Simulation summary

Crystal  System  Functional  Remark  Result
amorphous Ga2O3  Ga atom (bonded to 4 O; 2.96 Å from the defect) at an O vacancy (charge 0; the missing O was bonded to 3 Ga; nearest metals Ga at 1.4 Å, Ga at 1.7 Å, Ga at 2.3 Å, Ga at 3.0 Å and Ga at 3.6 Å)  r2SCAN  such values missed their lab check; a learned potential made the glass; the sign means little, as η is near 1  nuclear quadrupole coupling constant C_Q of ⁷¹Ga 15.3 MHz; asymmetry η_Q of the quadrupole coupling tensor 0.92
amorphous Ga-Zn oxide (Ga:Zn = 2:1)  Ga atom (bonded to 4 O; 3.91 Å from the defect) at interstitial H (charge -1; as a hydroxyl; nearest metals Ga at 2.5 Å, Ga at 2.7 Å, Ga at 3.1 Å, Ga at 3.3 Å and Ga at 3.3 Å)  HSE06 on r2SCAN geometries  such values missed their lab check; a learned potential made the glass; metals trap two of the electrons; includes a lasting rearrangement of the glass  nuclear quadrupole coupling constant C_Q of ⁷¹Ga -14.1 MHz
amorphous Ga-Zn mixed oxide with a molar Ga-to-Zn ratio of 5:1  Ga atom (bonded to 4 O at 1.85 to 1.87 Å), quenched structure 5, no defects  r2SCAN with semicore states  such values missed their lab check; a learned potential made the glass  nuclear quadrupole coupling constant C_Q of ⁷¹Ga -18.9 MHz
amorphous In-Ga oxide (In:Ga = 1:5)  Ga atom (bonded to 5 O; 3.89 Å from the defect) at interstitial H (charge -1; as H on metal; nearest metals In at 1.8 Å, In at 2.0 Å, Ga at 2.8 Å, Ga at 2.8 Å and In at 3.2 Å)  HSE06 on r2SCAN geometries  such values missed their lab check; a learned potential made the glass; usually not the lowest form at this charge; includes a lasting rearrangement of the glass  nuclear quadrupole coupling constant C_Q of ⁷¹Ga 25.3 MHz
a-InGaZnO (In:Ga:Zn = 1:4:1)  Ga atom (bonded to 4 O at 1.81 to 1.87 Å), quenched structure 3, no defects  LAK on r2SCAN geometries  such values missed their lab check; a learned potential made the glass; the sign means little, as η is near 1  nuclear quadrupole coupling constant C_Q of ⁷¹Ga -11.1 MHz